First-principles data

monoclinic ordered Mg₀.₃₇₅Cd₀.₂₅Zn₀.₃₇₅Se in Pm, no. 6, Ga replacing Zn (site 2 of 3), 1 in 6 by DFT-r2SCAN => energy of substitution 1.32 eV
Ag4Hg2Ge2TeS3Se4 in P1 by DFT-r2SCAN (remark: doubtful: it includes the strain energy of another functional's geometry) => formation energy referenced to the C2 phases of Ag₂HgGeS₂Se₂ and Ag₂HgGeTe₂Se₂ 10.78 meV per atom
orthorhombic Mn₃P in Cmcm, no. 63, (001) slab, 6.9 Å film by DFT-PBEsol (remark: not the ground state; doubtful) => magnetic moment per atom 1.10 Bohr magnetons per atom
orthorhombic ordered Cd₀.₂Hg₀.₈S₀.₂Se₀.₈ in Imm2, no. 44, (100) slab, 8.6 Å film by DFT-PBEsol => ionization energy 5.39 eV
rhombohedral MgPbS₂ in R-3m, no. 166, (11-20) slab, 9.7 Å film by r²SCAN+rVV10 => ionization energy 4.45 eV
tetragonal Tl₂CuNiF₆ in P4/mmm, no. 123 by vdW-DF2 (remark: not the ground state; doubtful) => electronic DOS in a window of about ±0.4 eV centered on the Fermi energy 0.186 states/eV per atom, electron spin polarization in an energy window around E_F 52.59 %, largest on-site spin moment 1.647 μ_B
monoclinic Y₃GeTe₂ in C2/m, no. 12, (010) slab, 12.7 Å film by DFT-PBEsol => workfunction 3.51 eV
Ce₂Ru₂Al, (010) slab, about 10 Å thick, with La for the outermost Ce by DFT (LDA) => electronic DOS in a window of about ±0.2 eV centered on the Fermi energy 0.986 states/eV per atom
half-Heusler MgPdSb in F-43m, (110) surface, 15.5 Å film by DFT-HSE06 => theoretical band gap E_g 0.00 eV
trigonal Al₃B₃N₃Sb₂P in P31m, no. 157 by vdW-DF3-opt2 => formation energy referenced to the P3m1 phases of AlBNP and AlBNSb -2.629 meV per atom
orthorhombic Ti₂Pd₂InSb in Fdd2, no. 43, neutral Ti self-interstitial, 24-atom cell by HISS => theoretical energy of the lowest unoccupied state relative to the highest occupied state 0.000 eV, cell spin magnetic moment 4 μ_B, largest on-site spin moment 1.334 μ_B
hexagonal Sc₂Se in P6₃/mmc, no. 194 by HSE12s => electronic DOS in a window of about ±0.2 eV centered on the Fermi energy 1.383 states/eV per atom
V10CuAu in C2/m by DFT-r2SCAN => electronic DOS in a window of about ±0.4 eV centered on the Fermi energy 1.018 states/eV per atom, G_VRH 71.60 GPa, polycrystalline Young's modulus (Hill) 191.2 GPa, formation energy referenced to the Cmmm phases of V₅Au and V₅Cu -2.169 meV per atom, ν (Hill average) 0.335, aggregate compressional wave velocity V_P 6.027 km s⁻¹
monoclinic SbVS₄ in P2/m, no. 10, 2D slab, 1 layer by r²SCAN+D3(BJ) => E_form -0.56 eV per atom
orthorhombic BaAuGe₂ in Cmcm, no. 63, (001) slab, 11.2 Å film by DFT-PBEsol => workfunction 3.45 eV
tetragonal AuAg₄ in I4/mmm, no. 139 by DFT-r2SCAN => lattice parameter a 2.883 Å, c-axis length 20.83 Å, mass per unit volume 12.06 g/cm^3, nearest-neighbor distance averaged over all atoms 2.883 Å, minimum nearest-neighbour distance 2.883 Å
tetragonal Sc₅Au₄In in P4/mmm, no. 123 by r²SCAN+SOC => electronic DOS in a window of about ±0.2 eV centered on the Fermi energy 0.658 states/eV per atom
ordered Hf₀.₇₅Ti₀.₂₅SSe, Nb replacing Hf (site 2 of 3) in a sheet, 1 in 9 by DFT (LDA) (remark: doubtful) => cell spin magnetic moment 0.493 μ_B, largest on-site spin moment 0.167 μ_B
orthorhombic LuCuO₃ in Pnma, no. 62 by DFT-r2SCAN => mean atomic volume 10.8 Å³ per atom
orthorhombic ordered CoAs₀.₂₅Sb₀.₇₅ in Pmm2, no. 25 by DFT-r2SCAN => lattice parameter a 3.768 Å, lattice constant b 5.126 Å, c-axis length 6.538 Å
cubic BaSrPt in F-43m, no. 216, (110) slab, 15.8 Å film by r²SCAN+SOC => workfunction 2.32 eV
orthorhombic V₁₂MnAl₃ in Pmmm, no. 47 by DFT-r2SCAN => electronic DOS in a window of about ±0.4 eV centered on the Fermi energy 1.087 states/eV per atom
tetragonal zinc monoxide in I4/m, no. 87 by DFT-PBEsol => theoretical band gap E_g 1.07 eV; vs observed: ZnO (phase not stated): band gap 3.35 eV (bulk, listed as optical band gap)
Ti6Ir7Al16 in Fm-3m, V substituting for Ti, 1 in 6 by DFT-HSE06 => energy of substitution 0.44 eV